formula	symmetry	theory	result
Rb2TeBr3Cl3	No. 42	r²SCAN	highest phonon frequency at q = 0 for the cell used in the calculation 262.4 cm⁻¹
AlInSb2	No. 115	SevenNet-0 (machine-learned potential)	highest phonon frequency at q = 0 for the cell used in the calculation 284.1 cm⁻¹
RbNa3Mg4F12	Im-3m	SevenNet-0 (machine-learned potential)	highest phonon frequency at q = 0 for the cell used in the calculation 474.6 cm⁻¹
MoCrW2O12	No. 25	WC	highest phonon frequency at q = 0 for the cell used in the calculation 1061 cm⁻¹
Hf2ZrSiO8	No. 47	SevenNet-0 (machine-learned potential)	highest phonon frequency at q = 0 for the cell used in the calculation 858.2 cm⁻¹
bcc bismuth	-	GGA-PBEsol	highest phonon frequency at q = 0 for the cell used in the calculation 53.18 cm⁻¹
Ge18SnC5	No. 157	GFN1-xTB (tight binding)	highest phonon frequency at q = 0 for the cell used in the calculation 577.0 cm⁻¹
rhombohedral lithium niobate	No. 161	PET-OMat-S+D3(BJ) (machine-learned potential)	highest phonon frequency at q = 0 for the cell used in the calculation 863.2 cm⁻¹
Cu3Ag2NaCl6	No. 157	PET-OMat-S (machine-learned potential)	highest phonon frequency at q = 0 for the cell used in the calculation 228.8 cm⁻¹; energy relative to the composition-weighted average of AgCuCl2 and NaCuCl2 in their P3m1 forms -4.927 meV atom⁻¹
Zn4SeS3	No. 215	GGA-PBEsol	highest phonon frequency at q = 0 for the cell used in the calculation 312.1 cm⁻¹; energy relative to the composition-weighted average of ZnS and ZnSe in their F-43m forms 7.583 meV atom⁻¹
Zn2Cd4TeS5	No. 5	r²SCAN	highest phonon frequency at q = 0 for the cell used in the calculation 299.1 cm⁻¹; energy relative to the composition-weighted average of Cd2ZnTe3 and Cd2ZnS3 in their C2 forms 21.67 meV atom⁻¹
SnCo2Sc2Si	No. 42	PET-OMat-S (machine-learned potential)	highest phonon frequency at q = 0 for the cell used in the calculation 268.2 cm⁻¹